DFT results

compound	symmetry	system	method	remark	transition level above valence band (+2/0) [eV]	transition level below conduction band (+2/0) [eV]
HgCdS2	Pmn21	S vacancy, site 2a at 0 0.08 0.62	r2SCAN+rVV10 with HSE06 band edges	further charges may be stable	0.64	0.60